DFT results

At the PBEsol+U level, PbFe2SnO6 (P4/mmm) (remark: doubtful) shows a spin polarization near the Fermi level of 51.53 %. At the rigid-ion Morse (force field) level, tetragonal BaTiO3 (P4mm) shows a ΔE relative to Pm of 0.00 meV/atom.